First-principles data

Task: estimate the HSE06, on r²SCAN+rVV10's cells result for Au3 Cs1 S2 (space group P3̄m1).
Answer: volume deformation potential aV of the HSE06 gap 3.09 eV and HSE06 bandgap pressure coefficient dE_g/dP -175.8 meV per GPa

Q: What does HSE06, on r²SCAN+rVV10's cells give for Cl6 Se1 Tl2 (space group Fm3̄m)?
A: The volume deformation potential aV of the HSE06 gap is 2.72 eV and the HSE06 bandgap pressure coefficient dE_g/dP is -113.3 meV per GPa.

Task: estimate the HSE06 under pressure (with r²SCAN+rVV10's cells and pressures) result for Al1 Cu1 Rb4 Te4 (space group I222).
Answer: volume deformation potential aV of the HSE06 gap -3.48 eV and volume deformation potential aV of the smallest direct HSE06 gap -3.48 eV

Q: What does HSE06 under pressure (with r²SCAN's cells and pressures) give for Al1 Ga1 Li2 Te4 (space group I4̄)?
A: The volume deformation potential aV of the HSE06 gap is 1.16 eV and the volume deformation potential aV of the smallest direct HSE06 gap is -3.00 eV.

Q: What does HSE06 under pressure (with r²SCAN's cells and pressures) give for lithium zirconium nitride (Li₂ZrN₂) (space group P3̄m1)?
A: The volume deformation potential aV of the HSE06 gap is -0.46 eV and the volume deformation potential aV of the smallest direct HSE06 gap is 0.09 eV.

Task: estimate the HSE06 under pressure (with r²SCAN+rVV10's cells and pressures) result for vacancy-ordered double perovskite cesium tellurium iodide.
Answer: volume deformation potential aV of the HSE06 gap 2.69 eV and volume deformation potential aV of the smallest direct HSE06 gap 1.51 eV

Task: estimate the HSE06, on r²SCAN's cells result for Ba3 P2 Se8 (space group C2).
Answer: volume deformation potential aV of the HSE06 gap 3.38 eV and HSE06 bandgap pressure coefficient dE_g/dP -112.0 meV per GPa

Task: estimate the HSE06, on r²SCAN+rVV10's cells result for MgSnAsP (space group I212121).
Answer: volume deformation potential aV of the HSE06 gap -5.35 eV and HSE06 bandgap pressure coefficient dE_g/dP 90.1 meV per GPa